{"compound": "β-Ga2O3", "space_group": "C2/m", "system": "As on Ga's site, on the Ga site with 6 O neighbours at a mean 2.00 Å, net spin 1 μB at charge +1 and 0 μB at charge 0, in a metastable form at charge +1", "method": "DD-r2SCAN", "remark": "one charge is never the lowest (negative U)", "transition level above valence band (+1/0) [eV]": 3.33, "transition level below conduction band (+1/0) [eV]": 2.21}
{"compound": "zinc-blende AlAs", "space_group": "F-43m", "system": "Al on As's site, net spin 2 μB at charge 0 and 1 μB at charge -1", "method": "HISS", "remark": "this method missed its lab check", "transition level above valence band (0/-1) [eV]": 1.37, "transition level below conduction band (0/-1) [eV]": 1.00}
{"compound": "gallium aluminum nitride GaAl7N8", "space_group": "Cm", "system": "B_Al, ordered alloy, Wyckoff position 4b, coordinated by 4 N at an average distance of 1.89 Å", "method": "DD-RSH-CAM", "transition level above valence band (+1/0) [eV]": 1.32, "transition level below conduction band (+1/0) [eV]": 4.67}
{"compound": "Zn4SeS3", "space_group": "P-43m", "system": "interstitial Cl, an ordered alloy", "method": "G0W0 from r2SCAN + r2SCAN relaxation energies", "remark": "a lower state may be missing; the guest may have taken a host atom's site; the host's gap may be too narrow; not converged with the cell's size; not checked against measurements", "transition level above valence band (+1/-1) [eV]": 1.69}
{"compound": "gallium aluminum phosphide GaAl3P4", "space_group": "P-43m", "system": "Sn_Al, atomically ordered alloy", "method": "DD-RSH-CAM + a hydrogenic model with r2SCAN's band mass", "remark": "this method missed its lab check", "transition level above valence band (+1/0) [eV]": 2.31, "transition level below conduction band (+1/0) [eV]": 0.15}
{"compound": "magnesium zinc selenide MgZn3Se4", "space_group": "P-43m", "system": "Pd_i, atomically ordered alloy", "method": "r2SCAN with HSE06 band edges", "remark": "a lower state may be missing; less sure for a partly filled d or f shell; a charge may not be stable; the host's gap may be too narrow", "transition level above valence band (+2/+1) [eV]": 0.21, "transition level below conduction band (+2/+1) [eV]": 2.42}
{"compound": "Ge4SeS3", "space_group": "P-1", "system": "F_i, atomically ordered alloy", "method": "DD-RSH-CAM", "remark": "a lower state may be missing; this method missed its lab check", "transition level above valence band (+1/-1) [eV]": 1.05, "transition level below conduction band (+1/-1) [eV]": 0.52}
{"compound": "wurtzite aluminum nitride", "system": "Ag_Al, net spin moment: 2 μB for charge 0, 1 μB for charge -1", "method": "HSE06", "transition level above valence band (0/-1) [eV]": 1.72, "transition level below conduction band (0/-1) [eV]": 3.88}